First-principles data

[PBE+D3] InAl₂P₃ [P3m1], neutral In-on-P antisite defect (InP) (next to 3 Al and 1 In), 24-atom supercell, referenced to the pure elements (remark: doubtful: it includes the strain energy of another functional's geometry): ΔEf = 3.18 eV
[r²SCAN+rVV10] In₆Te₃Se₂S [P3m1], Pb substituting for In (PbIn) (site 2 of 6), sublattice concentration 1/24 (remark: doubtful: the moment doesn't fit the electron count, so bands are partly filled on this k-mesh): total spin moment ms of the cell = 0.778 μ_B, max. atomic spin moment ms = 0.119 μ_B
[WC] CdZnS₂ [P3m1]: formation enthalpy = -0.71 eV/atom
[optB88-vdW] CdZnCl₄ [C2/m], ultrathin sheet, 1-layer: calculated band-gap energy = 3.98 eV
[GGA-PBE] orthorhombic perovskite scandium aluminate: formation enthalpy = -3.26 eV/atom
[GGA-PBE] Ta₂VC₃ [Immm], (010) surface plane, film thickness 10.9 Å (remark: doubtful: it includes the strain energy of another functional's geometry): specific surface energy = 1.48 J/m²
[GGA-PBEsol] InAl₃PAs₃ [Pm], neutral vacant Al site (VAl) (site 2 of 3), 32-atom supercell: average outward relaxation of the first-neighbor shell around the defect = -0.356 angstrom, maximum atomic displacement in the host lattice = 0.916 angstrom
[GGA-PBEsol] PtNiGeSi [P4mm]: bulk elastic modulus = 176 GPa
[PBE+D3] Ga₂Al₃P₂As₃ [Cm], (010) surface plane, film thickness 7.9 Å (remark: doubtful: it includes the strain energy of another functional's geometry): specific surface energy = 0.89 J/m²
[LDA] InGa₃Se₄ [P3m1], neutral vacant In site (VIn), 32-atom supercell, referenced to the pure elements (remark: doubtful: it includes the strain energy of another functional's geometry): ΔEf = 3.03 eV
[LDA] Cs4Sb3As3 [Cm] (remark: doubtful: the gap is so narrow that the bands may be inverted): CBM effective mass = 0.65 m₀
[GGA-PBEsol] Ga7AlP8 [P3m1], neutral Al-on-P antisite (site 1 of 8), 48-atom cell: calculated widest band gap in the vicinity of the Fermi level = 0.405 eV, calculated E_LUMO − E_HOMO = 0.000 eV
[GGA-PBEsol] Ga₃Al₂As₅ [R3m], (112̄0) surface plane, film thickness 6.0 Å: VBM depth below vacuum = 5.15 eV
[LDA] SnGe₄STe₄ [Cm], Se substituting for Te (SeTe) (site 2 of 4), sublattice concentration 1/12: calculated widest band gap in the vicinity of the Fermi level = 0.547 eV, calculated E_LUMO − E_HOMO = 0.547 eV
[MS2] Na₄SeSO₈ [F222], neutral Na self-interstitial (Naᵢ), 28-atom supercell: total spin moment ms of the cell = 1 μ_B, max. atomic spin moment ms = 0.289 μ_B
[BLYP] Cd₄TeSe₃ [P4̄3m] (remark: doubtful: it includes the strain energy of another functional's geometry): CdTe–CdSe mixing energy (F4̄3m endmembers as reference) = 11.22 meV atom⁻¹
[LDA] cubic perovskite barium stannate: bulk elastic modulus = 167 GPa [measured: bulk modulus 145.87 GPa (ceramic, 298 K, 95% dense, derived from measured E and G)]
[GGA-PBEsol] TiTaNbO6 [C2/m], neutral Ta-on-Ti antisite, 36-atom cell: electronic density of states near the Fermi level (within about 0.4 eV) = 0.270 states/eV per atom
[r²SCAN+D3(BJ)] Al₂SbBi [P4̄m2]: calculated widest band gap in the vicinity of the Fermi level = 1.111 eV, calculated E_LUMO − E_HOMO = 1.111 eV
[GGA-PBEsol] TiMoN [I41md], (110) surface, 5.9 Å film: electronic density of states near the Fermi level (within about 0.2 eV) = 0.951 states/eV per atom
[GGA-PBEsol] RuMoIr₂Si₈ [P2/m] (remark: doubtful: the cell and its end members may not have kept one structure): RuMo₃Si₈–RuIr₃Si₈ mixing energy (Cmmm endmembers as reference) = 83.90 meV atom⁻¹
[GGA-PBEsol] FeNiB₂ [P2₁/m], (010) surface plane, film thickness 6.0 Å (remark: doubtful): average nearest-neighbor distance = 1.909 angstrom, slab thickness d between the centres of the outermost atoms = 4.436 angstrom, min. internuclear distance = 1.752 angstrom
[r²SCAN] rock-salt vanadium carbide [Fm3̄m], (001) surface plane, film thickness 6.2 Å: electronic density of states near the Fermi level (within about 0.2 eV) = 0.555 states/eV per atom
[r²SCAN+rVV10] tetragonal NiZn, (110) surface plane, film thickness 9.4 Å (remark: doubtful: it includes the strain energy of another functional's geometry): specific surface energy = 2.15 J/m²